We ran r2SCAN meta-GGA on GaFe₃Se₆ (P6₃) and found that its largest atomic moment is 3.49 μB, its magnetisation is 0.00 T and its lead of parallel spins over the best other order is -301 meV per magnetic atom. When WMnI₅ (C222₁) is calculated with r²SCAN+U+rVV10, the largest atomic moment is 4.55 μB, the magnetisation is 0.00 T and the lead of parallel spins over the best other order is -205.4 meV per magnetic atom. We ran r2SCAN meta-GGA on Cu₂LiF₆ (P4₂/mnm) and found that its largest atomic moment is 1.04 μB, its magnetisation is 0.00 T and its lead of parallel spins over the best other order is -10.4 meV per magnetic atom. We ran r2SCAN meta-GGA on TcZn₂O₄ (Imm2) and found that its largest atomic moment is 1.30 μB, its magnetisation is 0.00 T and its lead of parallel spins over the best other order is -195 meV per magnetic atom.